{"formula": "Si-centred dangling bond with O₂Si back-bonds near the interface of SiO₂ on Si(001), model #2", "case": "0.9 Å into the amorphous SiO2 from interface 1, total charge +1, reaction: Si-H → bare Si + H on a nearby anion", "xc": "hybrid DFT (HSE06)", "remark": "one path at one site in one model; this method missed its lab check", "activation energy of the reverse reaction [eV]": 0.17}
{"formula": "amorphous InGaZnO₄ surface carrying 6.9 × 10¹⁴ OH/cm²", "case": "band of the Ga-O stretch of OH bonded to Ga (mixed with the bend of OH bonded to two Zn; the lower in wavenumber of 2 such; 2 modes per cell) at the reacting site before the step O-H* + MoO2Cl2 → O-MoO2Cl* + HCl, 1.2 nm² per periodic cell", "xc": "DFT-PBEsol", "remark": "not checked against measurements; one small patch, and a learned potential made the glass; rough, from few k-points", "absolute IR intensity A per cell (E ∥ surface, both directions summed) [km/mol]": 43}
{"formula": "monoclinic HfO2", "sg": "P21/c", "case": "Hg on Hf's site, charge -3, spin 1/2, about C1 symmetry, nucleus: O with 2 Hf at 1.93 to 2.02 Å and 1 Hg at 2.31 Å, 2.31 Å from the atom with the most spin", "xc": "hybrid DFT (HSE06)", "remark": "this charge is never the stable one", "atomic p spin population ρ_p (PAW sphere) [electrons]": 0.031}
{"formula": "reaction Ni(EtCp)2(g) + 1/2 Si2H6(g) → NiSi(s) + 2 cyclo[C(CHCH3)CHCHCHCH](g) + 5/2 H2(g)", "xc": "ωB97M(2) with measured sublimation enthalpies and rev-vdW-DF2's formation energy of the solid", "remark": "the same calculation in ωB97M-V missed its lab check", "enthalpy of reaction at 298 K [eV]": 1.18}
{"formula": "MgAl2O4", "sg": "Fd-3m", "case": "spinel structure, in tension along [110], other stresses relaxed", "xc": "DFT (r2SCAN)", "remark": "past the first instability in r2SCAN", "volume change at 17.5% tensile strain [%]": 2.8, "volume change at 20% tensile strain [%]": 3.3, "volume change at 22.5% tensile strain [%]": 4.0, "volume change at 25% tensile strain [%]": 5.0, "volume change at 27.5% tensile strain [%]": 6.2, "volume change at 30% tensile strain [%]": 7.4}
{"formula": "displacement of 2 H₂O from aqueous [Mo(H₂O)₆]³⁺ by one C₂H₆O₇P₂²⁻ ion to form [Mo(C₂H₆O₇P₂)(H₂O)₄]⁺", "case": "ligand, in any protonation state: 1-hydroxyethane-1,1-diphosphonate", "xc": "LC-ωPBE-D3(BJ)/SMD//B3LYP-D4 with no outer waters", "remark": "the same calculation in ωB97M-V/SMD missed its lab check; the method's mean absolute error on like measurements is 10.4 log units", "log10 of the stability constant at 25 °C": 23.0}
{"formula": "ZrO₂ (Pca2₁)", "case": "(101) film, +3% biaxial strain, lowest-barrier unconstrained switching path found, 32 f.u.", "xc": "HSE06 on r2SCAN+rVV10 geometries", "calculated electronic band gap (at the transition state) [eV]": 5.5}
{"formula": "V_O near the orthorhombic Hf₀.₅Zr₀.₅O₂(100)/amorphous Al₂O₃ interface", "case": "2.1 Å into the orthorhombic Hf0.5Zr0.5O2 from interface 1, total charge 0, reaction: among the atoms of the O vacancy + H2, a step that breaks Zr-H, Hf-H and Al-O and forms Zr-H, Hf-O and O-H", "xc": "HISS", "remark": "one path at one site in one model; not checked against measurements", "E_IS − E(site⁰) − E(H₂, gas) [eV]": -0.96}
{"formula": "amorphous gallium zinc oxide with an atomic Ga:Zn ratio of 1:5", "case": "Zn atom (bonded to 4 O; 2.33 Å from the defect) at an O vacancy holding two H (charge +2; as one H on metal and a hydroxyl; the missing O was bonded to 4 Zn; nearest metals Zn at 1.9 Å, Zn at 1.9 Å, Zn at 2.3 Å, Zn at 2.9 Å and Zn at 3.1 Å)", "xc": "DFT (r2SCAN)", "remark": "not checked against measurements; a learned potential made the glass; without the cell's charged background, about 0.2 eV higher per unit of positive charge; with the core hole its sign may differ", "initial-state Zn 1s core-level shift (CLS) from the mean Zn binding energy in the defect-free film [eV]": -0.08, "initial-state Zn 1s core-level shift (CLS) from the same atom's binding energy in the pristine structure [eV]": 0.24}
{"formula": "V_O defect in the interface region of Al₂SiO₅ on GaN(0001)", "case": "3.0 Å into amorphous Al₂SiO₅ from interface 1 (Ga face, (0001), of GaN against Al₂SiO₅), site bonded to 1 Al + 1 Si", "xc": "hybrid DFT (HSE06)", "remark": "one site in one model; this method missed its lab check", "A_iso(29Si) of the atom with the highest spin population, q = +1 [MHz]": -1001.3}
{"formula": "AlAs (F-43m) with Sn replacing 3.12% of the Al atoms (6.8×10²⁰ cm⁻³)", "case": "periodic charge-neutral doping, pristine r2SCAN lattice constants, SOC not included", "xc": "HSE06 on r2SCAN geometries", "remark": "not checked against measurements", "calculated undoped host band gap [eV]": 2.086}
{"formula": "adsorbate-free CoSi₂(111) cut to expose an intact Si-Co-Si sandwich layer", "case": "Al atom (bonded to 3 N, and to Co of the surface) of intact adsorbed Al(NMe2)3, adsorbate coverage of 0.91 per nm²", "xc": "r2SCAN ΔSCF on r2SCAN+rVV10 geometries", "remark": "its lab check passed, but had no case like this; its calibration, in a metal, may not carry over", "binding energy of the Al 2p3/2 photoemission line (zero at the Fermi level, calibrated using one measured line) [eV]": 73.21}